Calculated properties

optB88-vdW//rev-vdW-DF2 gives Al(CH3CH(CH2)CH3)2(hfac) adsorbed on Al-terminated θ-CuAl2(001) (hfac: hexafluoroacetylacetonate) (remark: the same calculation in rev-vdW-DF2 missed its lab check) a chemisorption or physisorption energy (negative if bound) of -2.99 eV and a formation energy (reference states: Al(s), CH4(g), H2O(g), HF(g), H2(g)) of 9.49 eV. optB88-vdW//rev-vdW-DF2 gives Al(CH3CH(CH3)O)(N(CH3)2)2 adsorbed on Al-terminated γ-TiAl(110) (remark: the same calculation in rev-vdW-DF2 missed its lab check) a chemisorption or physisorption energy (negative if bound) of -3.18 eV and a formation energy (reference states: Al(s), CH4(g), H2O(g), NH3(g), H2(g)) of 1.14 eV. r²SCAN+rVV10 gives BCl3(ads) on clean Co(0001) (coverage 1.19 per nm², intact) (remark: this method missed its lab check; at best metastable, as a reacted form is lower in r2SCAN+rVV10) an E_slab+ads − E_slab − E_ads,free of -1.45 eV. r²SCAN+rVV10 gives EtSH adsorbed on bare Ni(111) (coverage 1.20 per nm², intact) (remark: this method missed its lab check; at best metastable, as a reacted form is lower in r2SCAN+rVV10) an E_slab+ads − E_slab − E_ads,free of -1.43 eV. RPA+rSE@PBEsol//r²SCAN+rVV10 gives HF/AlN(0001) with NH2 and NH3 on the top-layer Al atoms in a 3:1 ratio (coverage 1.00 per nm², intact) (remark: not checked against measurements; the slab has an unscreened polarization field; at best metastable, as a reacted form is lower in r2SCAN+rVV10) an E_slab+ads − E_slab − E_ads,free of -0.38 eV. rev-vdW-DF2//r²SCAN+rVV10 predicts that EtOH adsorbed on Si(100)-(2×1), with one NH2 and one H on each dimer, and every NH2 on the same side of the row (coverage 0.85 per nm², intact) (remark: not checked against measurements) has an E_slab+ads − E_slab − E_ads,free of -0.62 eV. r²SCAN+rVV10//rev-vdW-DF2 predicts that Al(CH3)2F* on RuAl(100) (Al-terminated) with 13.0 F per nm² pre-adsorbed (1.07 nm² cell) (remark: the same calculation in rev-vdW-DF2 missed its lab check on clean surfaces; the layer rearranges into a higher form than its reference, and a lower one may exist; an adsorbed state may be short-lived) has a chemisorption or physisorption energy (negative if bound) of -0.21 eV and a shift in adsorption energy vs. the clean surface (positive if weaker) of 1.97 eV. RPBE-D3//r²SCAN+rVV10 predicts that HfCl4 adsorbed on fluorinated α-Al2O3(0001) with 5.1 terminal F and 5.1 bridging F per nm² (coverage 0.73 per nm², intact) (remark: not checked against measurements) has an E_slab+ads − E_slab − E_ads,free of -0.73 eV.